Calculated properties

Within rev-vdW-DF2//r²SCAN+rVV10, the reaction [C6H6N]* + Si2Cl6 → Cl* + [C6H6N]Si(SiCl3)Cl2 at a full inhibitor layer of aniline (bound by aniline → C6H6N* + ½ H2; 4.5 per nm²) on TiN (100), bare (lateral cell area: 1.78 nm²) (remark: not checked against measurements; a higher saddle may lie on the way) is found to have a transition-state level, with the zero of energy at the separated reactants of 2.36 eV.
Within transition-state theory on rev-vdW-DF2//r²SCAN+rVV10, tetrakis(dimethylamido)hafnium adsorbed on a full inhibitor layer of (3-aminopropyl)triethoxysilane (bound by APTES → SiC9H22NO3* + H*; 1.7 per nm²) on amorphous Si3N4 with 4.3 NH2 and 4.3 NH per nm² (1.16 nm² cell, gas at 10 Pa) (remark: not checked against measurements; one patch of a glass that a learned potential made; the reference layer relaxed to a lower form; the slab has a lower form; with estimated vibrations) is found to have a log10(equilibrium coverage) of the molecularly adsorbed species at 250 °C, as a fraction of sites and with reactions neglected of -13.5.
Within optB88-vdW//r²SCAN+rVV10, the reaction O-H* + Hf(NMe2)4 → O-Hf(NMe2)3* + HNMe2 (Hf(NMe2)4 = tetrakis(dimethylamido)hafnium) at a full inhibitor layer of (3-aminopropyl)triethoxysilane (bound by APTES + H* → SiC7H18NO2* + C2H6O; 1.7 per nm²), less one molecule per cell, on amorphous HfO₂ film surface with an areal OH density of 6.7/nm² (lateral cell area: 1.19 nm²) (remark: not checked against measurements; one patch of a glass that a learned potential made; the reference layer relaxed to a lower form) is found to have a transition-state level, with the zero of energy at the separated reactants of -1.30 eV, an E_TS − E_IS, with the adsorbed state as initial state (IS) of 0.33 eV, a change in transition-state energy on inhibition, inhibited minus uninhibited, most favourable site on each surface of 0.72 eV, a reaction energy from the separated reactants to the adsorbed products of -2.22 eV and a reaction energy including product desorption, relative to the separated reactants of -1.61 eV.
The reaction Si-H* + SiCl4 → Si-Cl* + SiHCl3 on H-covered Si₀.₅Ge₀.₅(100)-(2×1) in which both atoms of every dimer carry one H each (lateral cell area: 1.22 nm²) was studied in HSE06-D3(BJ)//r²SCAN+rVV10 (remark: not checked against measurements; one random arrangement of the alloy), where its reaction energy from the separated reactants to the adsorbed products equals -0.59 eV, its reaction energy including product desorption, relative to the separated reactants equals -0.15 eV and its energy of desorption of the volatile product equals 0.45 eV.
Within rev-vdW-DF2//r²SCAN+rVV10, the reaction MoOCl4 → MoCl4* + O* on bare Ru(0001) (1.01 nm² cell) (remark: not checked against measurements) is found to have an E(adsorbed products) − E(separated reactants), with the surface annealed of -4.53 eV.
Within transition-state theory on r²SCAN+rVV10, the reaction C4H11O2Si* + H2 → C4H12O2Si + H* at a full inhibitor layer of butyltrihydroxysilane (bound by Si(nBu)(OH)3 + H* → SiC4H11O2* + H2O; 2.8 per nm²) on amorphous SiO₂ film surface with an areal OH density of 4.1/nm² (10 Pa gas pressure, 1.45 nm² cell) (remark: this method missed its lab check on layers' densities and losses; one patch of a glass that a learned potential made; the slab has a lower form) is found to have a log10 of the site-normalised net rate (s⁻¹) at 150 °C, parallel reactions not considered of -28.3, a log10 of the site-normalised net rate (s⁻¹) at 250 °C, parallel reactions not considered of -22.4, a log10 of the site-normalised net rate (s⁻¹) at 350 °C, parallel reactions not considered of -18.3 and a log10 of the site-normalised net rate (s⁻¹) at 450 °C, parallel reactions not considered of -15.4.
The reaction Ru(tmm)(CO)3 → Ru(tmm)(CO)2* + CO (Ru(tmm)(CO)3 = tricarbonyl(trimethylenemethane)ruthenium) at a full inhibitor layer of aniline (bound by aniline + OH* → C6H6N* + H2O; 2.7 per nm²) on amorphous MoO₃ with 4.1 OH/nm² (model of the native oxide on Mo) (10 Pa gas pressure, 1.46 nm² cell) was studied in transition-state theory on r²SCAN+rVV10 (remark: not checked against measurements; a structure isn't fully relaxed; one patch of a glass that a learned potential made; with estimated vibrations), where its Arrhenius activation energy of the gaseous product's desorption step, 250 °C equals 0.16 eV, its log10 of the prefactor of desorption of the gaseous product in s⁻¹ at 250 °C equals 14.2 and its log10 of the first-order rate constant for desorption of the gaseous product in s⁻¹ at 250 °C equals 12.6.
Within r²SCAN+rVV10, bis(2,4-dimethylpentadienyl)ruthenium adsorbed on Pt (111), bare (lateral cell area: 1.07 nm²) (remark: its electronic state is in doubt; the adsorbed molecule has a nearly broken bond) is found to have a closest approach of the molecule's C to any surface Pt atom of 2.08 angstrom, a closest approach of the molecule's Ru to any surface Pt atom of 2.60 angstrom, a largest relative Ru–C bond length change (elongation) in the adsorbed molecule of 92 % and a net Bader charge on the adsorbed molecule of 0.37 e.